Simulation summary

| Compound | System | Method | Remark | Result |
|---|---|---|---|---|
| oxygen vacancy (V_O) close to the interface between amorphous SiO$_2$ and amorphous InGaZnO$_4$ | layer: amorphous SiO$_2$, distance from interface 2: 4.3 Å, bonded atoms: 2 Si | r2SCAN meta-GGA | one site in one model; a metastable level in HSE06; not converged with the cell's size; the same calculation in HSE06 missed its lab check | E(+1/0) − E$_V$, with E$_V$ of amorphous InGaZnO$_4$ 0.55 eV |
| oxygen vacancy (V_O) close to the interface between amorphous Al$_2$O$_3$ and amorphous InGaZnO$_4$ | at a depth of 3.9 Å in amorphous InGaZnO$_4$ from interface 2, with 3 Ga and 1 Zn nearest neighbors | TASK | one site in one model; one charge is only metastable; the glass itself may hold the carrier; not converged with the cell's size; an unsure charge correction; a lower structure may be missing; the same calculation in HSE06 missed its lab check | E(+2/+1) − E$_V$, with E$_V$ of amorphous InGaZnO$_4$ 3.08 eV; E(+2/0) − E$_V$, with E$_V$ of amorphous InGaZnO$_4$ 2.53 eV |